Relaxed structures from a DFT study of F on C's site at the C core of the Frank partial of vacancy type in SiC (P63mc)

They can include metastable forms and reference structures, such as a clean host or a free molecule. Learned potentials proposed many of the starting structures, and made any amorphous part.

The defect in the dipole's cell (C359FSi360, net moment 1 μB), relaxed in r2SCAN:
720
Lattice="15.9459 -19.0004 0.0069 16.0182 19.0004 0.1043 0 0 12.3107" pbc="T T T"
C 17.718 -11.634 0.031
C 15.936 -9.073 0.034
C 14.196 -6.49 0.037
Si 21.266 -10.873 0.053
C 21.253 -8.987 0.057
Si 19.474 -8.429 0.053
Si 24.8 -8.034 0.066
C 19.481 -6.542 0.069
Si 15.982 -5.929 0.058
Si 21.236 -5.861 0.074
C 16.03 -4.059 0.086
C 21.253 -3.996 0.091
Si 17.793 -3.436 0.098
Si 12.548 -3.338 0.063
C 17.872 -1.564 0.134
C 12.682 -1.511 0.117
Si 10.967 -0.869 0.13
Si 16.131 -0.936 0.133
Si 21.357 -0.914 0.144
C 8.981 2.898 0.118
C 14.29 3.409 0.135
C 19.49 3.418 0.144
Si 10.731 3.755 0.129
Si 21.247 3.984 0.141
Si 16.029 4.054 0.133
C 10.69 5.614 0.103
Si 7.123 5.76 0.07
C 21.274 5.843 0.106
C 16.009 5.927 0.113
Si 12.458 6.378 0.106
Si 17.769 6.566 0.11
C 7.128 7.666 0.067
C 12.47 8.256 0.09
C 17.768 8.457 0.092
Si 10.662 8.688 0.083
Si 15.992 9.075 0.09
C 10.665 10.568 0.067
C 11.016 0.918 0.19
C 16.122 0.929 0.165
Si 9.185 1.037 0.217
Si 14.385 1.548 0.165
Si 19.536 1.548 0.206
C 21.273 0.915 0.293
C 8.032 -3.452 1.419
C 25.262 0.458 1.352
C 16.789 -16.753 1.504
C 18.621 -14.195 1.548
C 13.235 -14.041 1.517
Si 15.033 -13.489 1.533
C 9.732 -11.108 1.523
Si 13.287 -10.826 1.543
C 7.947 -8.407 1.506
Si 11.516 -8.155 1.535
C 11.521 -6.271 1.541
C 6.164 -5.715 1.498
Si 7.988 -5.318 1.481
C 2.629 -2.909 1.483
Si 4.462 -2.324 1.482
Si 24.229 -1.103 1.541
C 4.447 -0.364 1.528
Si 0.791 0.323 1.463
Si 27.188 0.528 1.492
Si 2.672 2.88 1.514
Si 20.405 -13.498 1.566
C 15.043 -11.571 1.554
C 20.4 -11.572 1.583
Si 18.606 -10.988 1.574
C 18.597 -9.09 1.586
C 13.267 -8.934 1.554
C 23.926 -8.739 1.604
Si 16.829 -8.454 1.579
Si 22.119 -8.298 1.6
C 16.844 -6.565 1.596
C 22.119 -6.431 1.611
Si 18.609 -5.934 1.609
Si 13.34 -5.834 1.575
Si 23.867 -5.707 1.603
C 18.646 -4.061 1.632
C 13.396 -3.984 1.606
C 23.844 -3.887 1.599
Si 15.18 -3.418 1.626
Si 20.396 -3.402 1.637
Si 9.844 -3.055 1.563
Si 25.498 -2.975 1.596
C 29.112 -2.934 1.578
C 30.894 -0.307 1.562
C 6.328 2.361 1.59
C 27.367 2.517 1.576
Si 29.19 3.023 1.596
Si 8.035 3.33 1.643
Si 23.877 3.794 1.58
C 8.026 5.236 1.625
C 23.933 5.639 1.594
C 13.368 5.838 1.648
Si 25.755 5.995 1.61
Si 9.775 6.105 1.637
Si 15.123 6.533 1.648
Si 20.414 6.499 1.643
C 9.797 7.988 1.623
Si 7.982 8.384 1.607
C 15.123 8.42 1.631
C 20.416 8.38 1.627
Si 23.994 8.707 1.613
Si 13.329 8.941 1.627
Si 18.653 9.066 1.63
C 13.32 10.841 1.61
C 18.638 10.962 1.62
Si 11.512 11.302 1.604
Si 22.198 11.384 1.615
Si 16.857 11.628 1.612
C 11.498 13.216 1.594
C 16.839 13.55 1.599
Si 13.219 14.088 1.589
Si 18.635 14.163 1.598
Si 14.974 16.753 1.573
C 15.268 -1.554 1.664
C 20.489 -1.543 1.676
C 10.019 -1.224 1.7
Si 13.535 -0.92 1.671
Si 18.73 -0.937 1.678
C 13.546 0.922 1.701
C 18.693 0.926 1.733
Si 11.798 1.495 1.724
Si 16.955 1.56 1.704
C 11.669 3.315 1.673
C 16.893 3.436 1.675
C 22.092 3.355 1.685
Si 13.403 3.986 1.669
Si 18.639 4.051 1.678
C 18.639 5.926 1.653
C 8.82 -0.174 1.804
Si 22.167 1.51 1.871
Si 6.108 0.447 2.058
C 7.504 -0.748 2.187
Si 24.48 1.271 2.836
Si 7.23 -2.545 2.866
C 14.042 -16.694 3.028
Si 15.875 -16.098 3.046
Si 8.853 -7.88 3.05
C 8.845 -5.992 3.033
Si 5.323 -4.953 3.03
C 5.37 -2.988 3.01
C 1.66 -0.328 3.019
Si 3.467 0.302 3.04
C 15.915 -14.172 3.071
Si 17.713 -13.55 3.089
Si 12.384 -13.303 3.058
C 17.718 -11.631 3.108
C 12.386 -11.39 3.078
Si 15.943 -10.968 3.098
Si 21.261 -10.87 3.132
Si 10.64 -10.58 3.065
C 15.935 -9.072 3.111
C 21.251 -8.985 3.135
C 10.607 -8.691 3.071
Si 14.179 -8.368 3.099
Si 19.471 -8.427 3.131
Si 24.8 -8.034 3.144
C 14.196 -6.489 3.115
C 19.48 -6.541 3.146
C 24.801 -6.164 3.141
Si 15.981 -5.928 3.136
Si 10.668 -5.591 3.086
Si 26.523 -5.266 3.139
C 10.717 -3.729 3.116
Si 22.991 -3.314 3.137
C 26.494 -3.336 3.133
Si 28.159 -2.334 3.112
C 23.156 -1.418 3.111
C 28.06 -0.272 3.056
Si 29.959 0.353 3.098
C 3.564 2.252 3.067
Si 5.365 3.003 3.108
C 24.698 3.089 3.099
Si 26.545 3.319 3.124
C 5.361 4.931 3.115
C 26.603 5.241 3.147
Si 23.074 6.32 3.144
C 7.124 7.672 3.146
C 10.664 10.567 3.144
Si 14.174 11.551 3.147
C 14.146 13.491 3.132
C 19.534 13.504 3.137
Si 15.925 14.184 3.133
C 15.895 16.111 3.119
Si 17.713 16.744 3.12
Si 21.236 -5.861 3.151
C 16.029 -4.058 3.163
C 21.253 -3.996 3.168
Si 17.793 -3.436 3.175
Si 12.553 -3.346 3.152
C 17.869 -1.564 3.209
C 12.698 -1.52 3.222
Si 10.987 -0.89 3.244
Si 16.127 -0.936 3.208
Si 21.358 -0.914 3.221
C 16.116 0.928 3.237
Si 14.376 1.546 3.234
C 8.963 2.849 3.189
C 14.29 3.406 3.209
C 19.492 3.418 3.221
Si 10.721 3.739 3.203
Si 21.248 3.984 3.219
Si 16.029 4.052 3.209
C 10.682 5.602 3.18
Si 7.112 5.771 3.151
C 21.275 5.843 3.184
C 16.008 5.926 3.19
Si 12.454 6.373 3.183
Si 17.768 6.565 3.188
C 23.076 8.192 3.152
C 12.467 8.253 3.168
C 17.766 8.456 3.171
Si 10.66 8.686 3.16
Si 21.32 8.942 3.163
Si 15.99 9.074 3.168
C 21.302 10.829 3.156
C 15.973 10.977 3.153
Si 19.54 11.579 3.151
C 11.009 0.901 3.282
Si 9.18 0.98 3.344
Si 19.539 1.548 3.282
C 21.275 0.914 3.37
Si 6.055 0.456 4.419
C 25.262 0.458 4.43
Si 7.977 -5.243 4.543
C 8.01 -3.34 4.47
Si 4.44 -2.291 4.55
C 16.77 -16.751 4.592
C 18.61 -14.186 4.634
C 13.235 -14.041 4.596
Si 15.033 -13.49 4.613
C 15.044 -11.571 4.633
C 9.732 -11.106 4.601
Si 13.288 -10.826 4.622
C 13.269 -8.934 4.633
C 7.945 -8.404 4.587
Si 11.518 -8.156 4.616
C 11.525 -6.275 4.626
C 6.17 -5.685 4.57
C 2.618 -2.906 4.552
Si 24.229 -1.103 4.619
C 4.332 -0.35 4.587
Si 0.753 0.324 4.564
Si 27.188 0.528 4.572
Si 2.645 2.891 4.607
Si 20.389 -13.478 4.661
C 20.394 -11.56 4.669
Si 18.602 -10.983 4.655
C 18.595 -9.086 4.665
C 23.925 -8.737 4.682
Si 16.827 -8.452 4.657
Si 22.118 -8.297 4.679
C 16.842 -6.564 4.674
C 22.118 -6.43 4.688
Si 18.609 -5.933 4.687
Si 13.342 -5.836 4.657
Si 23.867 -5.707 4.681
C 18.645 -4.061 4.709
C 13.401 -3.988 4.691
C 23.844 -3.887 4.677
Si 15.183 -3.419 4.707
Si 20.396 -3.402 4.714
Si 9.823 -3.023 4.653
Si 25.498 -2.975 4.674
C 29.107 -2.936 4.658
C 15.279 -1.555 4.747
C 30.874 -0.309 4.652
C 6.28 2.42 4.66
C 27.367 2.517 4.655
Si 29.19 3.023 4.676
Si 8.017 3.324 4.713
C 11.673 3.316 4.742
C 16.895 3.436 4.75
Si 23.878 3.794 4.658
Si 13.406 3.986 4.742
C 8.022 5.233 4.696
C 23.934 5.64 4.671
C 13.369 5.839 4.724
C 18.64 5.926 4.73
Si 25.755 5.996 4.688
Si 9.773 6.104 4.712
Si 15.124 6.533 4.725
Si 20.414 6.5 4.721
C 9.796 7.988 4.7
Si 7.981 8.387 4.685
C 15.122 8.42 4.709
C 20.416 8.381 4.704
Si 23.993 8.71 4.693
Si 13.329 8.941 4.704
Si 18.655 9.072 4.705
C 13.319 10.841 4.688
C 18.642 10.972 4.692
Si 11.511 11.301 4.682
Si 22.203 11.403 4.689
Si 16.858 11.63 4.688
C 11.496 13.216 4.672
C 16.841 13.551 4.673
Si 13.217 14.087 4.667
Si 18.637 14.171 4.672
Si 14.965 16.751 4.656
C 20.489 -1.543 4.752
C 9.944 -1.187 4.807
Si 13.552 -0.919 4.756
Si 18.729 -0.938 4.754
C 13.553 0.924 4.778
C 18.694 0.926 4.807
Si 11.806 1.499 4.804
Si 16.957 1.559 4.776
C 22.092 3.355 4.763
Si 18.64 4.051 4.754
Si 22.167 1.51 4.949
C 8.726 -0.066 4.984
C 7.247 -0.531 5.505
Si 7.168 -2.49 5.931
Si 24.48 1.271 5.915
C 14.039 -16.694 6.113
Si 15.871 -16.098 6.135
Si 12.383 -13.302 6.137
Si 10.638 -10.576 6.143
C 10.602 -8.685 6.149
Si 8.849 -7.861 6.121
C 8.838 -5.962 6.097
Si 5.316 -4.949 6.101
C 5.345 -2.999 6.071
C 1.67 -0.323 6.107
C 28.058 -0.273 6.139
Si 3.487 0.314 6.115
C 3.562 2.256 6.147
C 15.912 -14.172 6.154
Si 17.71 -13.549 6.175
C 17.716 -11.63 6.19
C 12.385 -11.388 6.156
Si 15.942 -10.968 6.178
Si 21.26 -10.867 6.214
C 15.935 -9.072 6.19
C 21.251 -8.982 6.215
Si 14.179 -8.368 6.178
Si 19.471 -8.426 6.209
Si 24.8 -8.033 6.222
C 14.197 -6.49 6.196
C 19.48 -6.54 6.224
C 24.801 -6.164 6.219
Si 15.982 -5.929 6.215
Si 21.236 -5.86 6.229
Si 10.665 -5.578 6.16
Si 26.522 -5.265 6.217
C 16.031 -4.059 6.243
C 21.253 -3.995 6.246
C 10.714 -3.713 6.191
Si 12.552 -3.339 6.229
Si 22.991 -3.314 6.215
C 26.493 -3.336 6.212
Si 28.159 -2.334 6.192
C 23.155 -1.418 6.189
Si 29.956 0.353 6.187
Si 5.368 2.988 6.183
C 24.698 3.088 6.177
Si 26.545 3.32 6.202
C 5.36 4.927 6.2
C 26.603 5.242 6.224
Si 7.109 5.772 6.225
Si 23.073 6.32 6.221
C 7.123 7.674 6.221
C 23.075 8.193 6.229
C 12.468 8.255 6.245
C 17.768 8.46 6.246
Si 10.66 8.687 6.236
Si 21.32 8.947 6.238
Si 15.992 9.076 6.244
C 10.664 10.568 6.222
C 21.304 10.839 6.229
C 15.975 10.979 6.229
Si 14.175 11.552 6.223
Si 19.539 11.582 6.227
C 14.148 13.493 6.209
C 19.531 13.504 6.212
Si 15.929 14.185 6.209
C 15.899 16.113 6.197
Si 17.718 16.75 6.2
Si 17.794 -3.437 6.254
C 17.874 -1.565 6.288
C 12.694 -1.513 6.294
Si 10.984 -0.87 6.318
Si 16.134 -0.936 6.288
Si 21.357 -0.914 6.299
C 16.127 0.928 6.311
Si 14.393 1.549 6.305
C 8.983 2.872 6.255
C 14.296 3.409 6.282
C 19.491 3.418 6.298
Si 10.733 3.749 6.273
Si 21.247 3.984 6.296
Si 16.033 4.055 6.284
C 10.688 5.609 6.254
C 21.275 5.843 6.261
C 16.011 5.928 6.266
Si 12.458 6.377 6.259
Si 17.77 6.567 6.264
C 11.031 0.919 6.366
C 21.273 0.914 6.447
Si 9.205 1.018 6.441
Si 19.537 1.548 6.359
Si 6.327 0.266 7.374
C 8.002 -3.313 7.538
C 25.26 0.459 7.509
C 6.169 -5.681 7.643
Si 7.973 -5.227 7.611
C 2.633 -2.902 7.629
Si 4.461 -2.304 7.61
C 4.489 -0.35 7.576
C 16.782 -16.751 7.677
C 18.616 -14.191 7.717
C 13.233 -14.04 7.675
Si 15.031 -13.489 7.693
Si 20.398 -13.488 7.743
C 15.042 -11.57 7.712
C 9.731 -11.106 7.678
Si 18.604 -10.985 7.735
Si 13.286 -10.825 7.7
C 18.596 -9.088 7.743
C 13.266 -8.933 7.711
Si 16.829 -8.453 7.735
C 7.945 -8.399 7.658
Si 11.515 -8.151 7.693
C 11.521 -6.268 7.703
Si 13.34 -5.833 7.734
Si 9.822 -3.007 7.724
C 29.112 -2.934 7.736
Si 24.228 -1.103 7.697
C 30.891 -0.307 7.738
Si 0.787 0.324 7.653
Si 27.186 0.528 7.652
C 6.348 2.323 7.669
C 27.366 2.517 7.734
Si 2.663 2.883 7.691
Si 23.877 3.794 7.735
C 23.933 5.639 7.748
C 11.498 13.217 7.749
Si 13.219 14.089 7.745
Si 18.642 14.172 7.749
Si 14.975 16.754 7.737
C 20.397 -11.566 7.751
C 23.925 -8.737 7.76
Si 22.119 -8.296 7.757
C 16.844 -6.565 7.752
C 22.118 -6.43 7.767
Si 18.61 -5.933 7.765
Si 23.867 -5.706 7.759
C 18.647 -4.061 7.788
C 13.397 -3.984 7.769
C 23.844 -3.887 7.755
Si 15.182 -3.419 7.785
Si 20.396 -3.402 7.792
Si 25.498 -2.974 7.753
C 15.28 -1.555 7.823
C 20.491 -1.543 7.831
Si 13.553 -0.916 7.832
Si 18.732 -0.938 7.833
C 13.587 0.926 7.847
Si 29.188 3.024 7.757
Si 8.044 3.342 7.767
C 11.691 3.331 7.813
C 16.893 3.436 7.829
C 22.091 3.355 7.84
Si 13.418 3.995 7.817
Si 18.64 4.051 7.832
C 8.026 5.245 7.765
C 13.376 5.846 7.8
C 18.64 5.926 7.806
Si 25.754 5.997 7.765
Si 9.779 6.11 7.786
Si 15.128 6.537 7.801
Si 20.414 6.501 7.797
C 9.797 7.992 7.776
Si 7.982 8.387 7.762
C 15.124 8.423 7.786
C 20.416 8.382 7.779
Si 23.993 8.712 7.767
Si 13.331 8.944 7.781
Si 18.655 9.072 7.781
C 13.321 10.843 7.765
C 18.642 10.971 7.768
Si 11.512 11.302 7.759
Si 22.204 11.406 7.764
Si 16.859 11.631 7.765
C 16.844 13.554 7.75
C 9.971 -1.174 7.878
C 18.694 0.926 7.886
Si 11.858 1.516 7.865
Si 16.957 1.56 7.856
Si 22.166 1.51 8.027
C 8.788 -0.063 8.089
C 7.343 -0.56 8.674
Si 7.183 -2.522 9.035
Si 24.478 1.271 8.993
C 5.358 -3.013 9.146
C 14.043 -16.692 9.19
Si 15.877 -16.098 9.212
C 15.914 -14.171 9.232
Si 12.382 -13.301 9.215
C 12.384 -11.388 9.234
Si 10.638 -10.577 9.22
C 10.602 -8.687 9.225
Si 8.849 -7.867 9.194
C 8.836 -5.969 9.165
Si 10.66 -5.572 9.238
Si 5.318 -4.961 9.179
C 1.763 -0.325 9.18
C 28.062 -0.271 9.216
Si 3.655 0.299 9.185
C 3.616 2.237 9.22
Si 5.427 2.919 9.231
Si 17.713 -13.552 9.252
C 17.717 -11.632 9.268
Si 15.942 -10.968 9.256
Si 21.264 -10.87 9.291
C 15.936 -9.073 9.267
C 21.253 -8.985 9.293
Si 14.179 -8.368 9.255
Si 19.473 -8.427 9.287
Si 24.8 -8.034 9.3
C 14.198 -6.49 9.271
C 19.481 -6.541 9.302
C 24.802 -6.164 9.297
Si 15.983 -5.929 9.292
Si 21.236 -5.86 9.308
Si 26.524 -5.265 9.295
C 16.032 -4.06 9.319
C 21.253 -3.995 9.324
C 10.698 -3.702 9.271
Si 17.795 -3.437 9.331
Si 12.544 -3.335 9.308
Si 22.991 -3.314 9.293
C 26.495 -3.335 9.29
Si 28.162 -2.332 9.27
C 23.155 -1.418 9.267
Si 29.964 0.354 9.264
C 9.022 2.933 9.31
C 24.697 3.089 9.254
Si 26.543 3.32 9.28
Si 10.757 3.776 9.344
C 5.39 4.886 9.263
C 26.601 5.242 9.302
C 10.7 5.626 9.33
Si 7.121 5.767 9.301
C 21.274 5.843 9.338
C 16.01 5.928 9.345
Si 23.073 6.32 9.297
Si 12.465 6.385 9.336
Si 17.77 6.566 9.342
C 7.127 7.67 9.299
C 23.075 8.193 9.304
C 12.472 8.261 9.323
C 17.767 8.457 9.322
Si 10.663 8.689 9.314
Si 21.32 8.944 9.313
Si 15.992 9.077 9.322
C 10.665 10.569 9.299
C 21.303 10.833 9.302
C 15.975 10.98 9.306
Si 14.177 11.554 9.301
Si 19.539 11.578 9.304
C 14.151 13.496 9.286
C 19.532 13.5 9.29
Si 15.934 14.189 9.287
C 15.915 16.119 9.275
Si 17.748 16.752 9.28
C 17.875 -1.564 9.366
C 12.696 -1.511 9.372
Si 10.988 -0.857 9.391
Si 16.135 -0.936 9.365
Si 21.357 -0.914 9.377
C 11.116 0.931 9.415
C 16.126 0.929 9.394
Si 19.536 1.548 9.438
Si 14.391 1.551 9.392
C 14.292 3.411 9.365
C 19.49 3.418 9.377
Si 21.247 3.984 9.374
Si 16.031 4.055 9.365
C 21.273 0.915 9.526
Si 9.334 1.125 9.458
Si 6.792 0.307 10.433
C 7.983 -3.378 10.639
C 25.261 0.459 10.586
C 16.799 -16.753 10.745
C 7.945 -8.406 10.734
C 6.16 -5.708 10.724
Si 7.974 -5.28 10.688
C 2.653 -2.904 10.712
Si 4.503 -2.323 10.703
C 4.664 -0.377 10.7
Si 0.822 0.322 10.713
Si 27.187 0.528 10.727
C 6.43 2.318 10.747
C 18.626 -14.2 10.787
C 13.233 -14.04 10.751
Si 15.031 -13.488 10.769
Si 20.414 -13.512 10.809
C 15.042 -11.57 10.788
C 20.404 -11.58 10.822
C 9.731 -11.108 10.755
Si 18.609 -10.991 10.81
Si 13.286 -10.826 10.777
C 18.599 -9.092 10.82
C 13.267 -8.934 10.787
C 23.926 -8.739 10.838
Si 16.83 -8.455 10.812
Si 22.12 -8.297 10.834
Si 11.516 -8.155 10.768
C 16.845 -6.566 10.829
C 22.119 -6.43 10.844
C 11.522 -6.273 10.773
Si 18.61 -5.934 10.843
Si 13.341 -5.835 10.808
Si 23.867 -5.706 10.836
C 13.399 -3.986 10.84
C 23.844 -3.887 10.833
Si 9.788 -2.99 10.801
Si 25.498 -2.974 10.83
C 29.116 -2.932 10.813
Si 24.228 -1.103 10.774
C 30.91 -0.305 10.804
C 27.366 2.518 10.811
Si 2.686 2.874 10.756
Si 29.188 3.024 10.832
Si 23.876 3.794 10.813
C 8.043 5.249 10.847
C 23.932 5.639 10.826
Si 25.754 5.996 10.843
Si 7.984 8.384 10.84
Si 23.993 8.708 10.844
C 13.322 10.844 10.843
C 18.639 10.962 10.842
Si 11.513 11.303 10.837
Si 22.199 11.388 10.841
Si 16.859 11.63 10.842
C 11.499 13.218 10.827
C 16.844 13.554 10.827
Si 13.222 14.09 10.822
Si 18.643 14.166 10.828
Si 14.983 16.756 10.811
C 18.646 -4.061 10.866
Si 15.183 -3.418 10.86
Si 20.396 -3.402 10.87
C 15.282 -1.555 10.899
C 20.49 -1.543 10.909
C 9.881 -1.125 10.911
Si 13.557 -0.914 10.906
Si 18.73 -0.938 10.912
C 13.575 0.928 10.94
Si 16.955 1.56 10.938
C 11.676 3.33 10.904
Si 8.077 3.352 10.852
C 16.892 3.436 10.908
C 22.091 3.355 10.918
Si 13.41 3.993 10.902
Si 18.639 4.051 10.911
C 13.373 5.844 10.88
C 18.639 5.926 10.885
Si 9.786 6.113 10.866
Si 15.126 6.536 10.881
Si 20.414 6.499 10.875
C 9.8 7.993 10.855
C 15.125 8.422 10.864
C 20.416 8.38 10.856
Si 13.332 8.945 10.86
Si 18.653 9.066 10.858
C 8.732 0.172 10.958
C 18.693 0.926 10.966
Si 11.838 1.514 10.965
Si 22.166 1.511 11.105
F 7.081 -1.233 12.128
Si 24.479 1.271 12.07
C 8.842 -5.992 12.248
Si 7.136 -2.852 12.204
C 1.764 -0.325 12.242
Si 3.661 0.3 12.244
C 14.045 -16.692 12.262
Si 15.88 -16.098 12.279
C 15.916 -14.172 12.304
Si 17.716 -13.554 12.322
Si 12.383 -13.302 12.291
C 12.385 -11.389 12.311
Si 15.943 -10.969 12.331
Si 10.639 -10.58 12.297
C 10.605 -8.692 12.302
Si 14.179 -8.368 12.332
Si 8.853 -7.88 12.273
Si 10.663 -5.583 12.304
Si 5.276 -5.03 12.267
C 10.71 -3.712 12.324
C 5.306 -3.122 12.255
Si 28.162 -2.332 12.345
C 23.155 -1.418 12.344
C 28.063 -0.271 12.288
Si 29.966 0.355 12.331
C 3.623 2.235 12.287
Si 5.44 2.9 12.308
C 24.697 3.089 12.332
C 5.396 4.875 12.338
C 24.802 -6.164 12.374
Si 26.524 -5.265 12.372
Si 22.991 -3.314 12.37
C 26.495 -3.335 12.366
Si 26.544 3.32 12.357
C 26.602 5.241 12.379
Si 23.074 6.319 12.376
C 23.076 8.192 12.383
Si 21.319 8.939 12.393
C 21.299 10.826 12.385
C 15.976 10.979 12.385
Si 14.177 11.553 12.379
Si 19.525 11.558 12.384
C 14.151 13.495 12.364
C 19.502 13.463 12.372
Si 15.934 14.188 12.365
C 15.915 16.118 12.352
Si 17.748 16.752 12.352
